First-principles data

At the r2SCAN meta-GGA level, CsK2AuO2 [Pnnm] (temperature: 300) shows a free path beyond which half of the heat is carried at 300 K by the Boltzmann equation in r2SCAN of 3.4 nm.
At the r2SCAN meta-GGA level, LiReN2 [P6_3/mmc] (temperature: 300) shows a free path beyond which half of the heat is carried at 300 K by the Boltzmann equation in r2SCAN of 89.6 nm.
According to r2SCAN+rVV10, LuOI [P4/nmm] has a free path beyond which half of the heat is carried at 300 K by the Boltzmann equation in r2SCAN of 7.5 nm, a mean lattice thermal conductivity with one isotope of each element at 300 K by the Boltzmann equation in r2SCAN of 4.72 W/(m K), a share of the heat-carrying phonons' scattering that is by four-phonon collisions at 300 K by the Boltzmann equation in r2SCAN of 12 % and a lattice thermal conductivity in r2SCAN with dispersion forces at 300 K in the best direction of 6.8 W/(m K).
At the r2SCAN+rVV10 level, 1T-ZrS2 shows a free path beyond which half of the heat is carried at 300 K by the Boltzmann equation in r2SCAN of 78.7 nm, a mean lattice thermal conductivity with one isotope of each element at 300 K by the Boltzmann equation in r2SCAN of 12.44 W/(m K), a share of the heat-carrying phonons' scattering that is by four-phonon collisions at 300 K by the Boltzmann equation in r2SCAN of 7 % and a lattice thermal conductivity in r2SCAN with dispersion forces at 300 K in the best direction of 16.7 W/(m K).